Calculated properties

r²SCAN+U gives CdV2(P2O7)2 (space group P-1) a modulus of rigidity of 44.8 GPa, an elastic modulus (E) of 114 GPa, a ν of 0.28, a theoretical density of 3.73 g cm⁻³, an incompressibility K of 74.2 GPa and an elastic anisotropy index Aᵁ of 2.1.
r2SCAN gives GaNb(PO4)2(SO4) (space group Cc) a Ga-site V_zz of 7.63 ×10²¹ V/m², a Ga quadrupolar asymmetry parameter η_Q of 0.05, a Ga quadrupolar coupling magnitude of 31.5 MHz, a highest nuclear quadrupole resonance frequency of gallium of 15.8 MHz, a Nb-site V_zz of -6.29 ×10²¹ V/m² and a Nb quadrupolar asymmetry parameter η_Q of 0.69.
r²SCAN+rVV10 predicts that rhombohedral AmFrS2 (space group #166) has a plasma frequency ω_p of 1.25 eV, an rms electron group velocity at E_F of 1.71 ×10⁵ m/s, a product of resistivity and mean free path of 63.5 ×10⁻¹⁶ Ω m², a lowest free-carrier plasma energy of 0.36 eV, an ω_p,max of 1.51 eV and a figure of merit ρλ along the optimal transport axis of 44.9 ×10⁻¹⁶ Ω m².
r2SCAN gives fergusonite NbTbO4 a m_h* (19° from c*) of 1.3 m0, a hole eff. mass (19° from a) of 2.1 m0 and a b-axis hole effective mass of 7.1 m0.
r2SCAN gives orthorhombic WLa2C3 (space group #64) an electron m* (∥ c) of 0.22 m0, an electron effective mass along a of 0.66 m0 and an electron effective mass along [010] of 0.68 m0.
r2SCAN predicts that monoclinic SnPd2Y (space group #11) has an Y 4d orbital occupancy per atom of 2.0, an yttrium 4d band centre (filled states only, Fermi level at zero) of -2.78 eV, a Pd 4d orbital occupancy per atom of 9.3, a palladium 4d band centre (filled states only, Fermi level at zero) of -3.25 eV, a Sn 5s orbital occupancy per atom of 1.3 and a tin 5s band centre (filled states only, Fermi level at zero) of -7.96 eV.
r2SCAN gives tetragonal PtNiSrGe2 (space group #119) a shortest Ni–Ge distance of 2.45 Å, a shortest Pt–Ge distance of 2.45 Å and a shortest Sr–Ge distance of 3.32 Å.
r2SCAN gives tetragonal Os2DySi2 (space group #139) a Si-site V_zz of 1.60 ×10²¹ V/m² and a Si quadrupolar asymmetry parameter η_Q of 0.00.
r2SCAN predicts that monoclinic Ga8Mo2W (space group #12) has a plasma frequency ω_p of 1.07 eV, an rms electron group velocity at E_F of 3.22 ×10⁵ m/s, a product of resistivity and mean free path of 152 ×10⁻¹⁶ Ω m², a lowest free-carrier plasma energy of 0.88 eV, an ω_p,max of 1.22 eV and a figure of merit ρλ along the optimal transport axis of 123 ×10⁻¹⁶ Ω m².
r²SCAN+rVV10 predicts that rhombohedral HgTl3Rb3Cl8 (space group #166) has a Rb 4p orbital occupancy per atom of 6.0, a centre of gravity of the occupied Rb 4p states with respect to the top of the valence band of -9.09 eV, a Tl 6s orbital occupancy per atom of 1.9, a centre of gravity of the occupied Tl 6s states with respect to the top of the valence band of -2.85 eV, a Tl 6p orbital occupancy per atom of 0.7 and a Hg 5d orbital occupancy per atom of 10.
HSE06 gives monoclinic SnBa2P2 (space group #14) a computed band-gap energy of 0.78 eV.
r²SCAN+rVV10 gives rhombohedral NbHPo2 (space group #160) a density-of-states mass of conduction electrons of 1.6 m0, an effective density of states at the conduction band edge at 300 K of 5.2e+19 cm⁻³, a CB1–CB2 separation of 1.00 eV, a hole effective mass m_h* of 0.40 m0, a m*_DOS,h of 1.3 m0 and a 300 K effective density of valence-band states N_V of 3.6e+19 cm⁻³.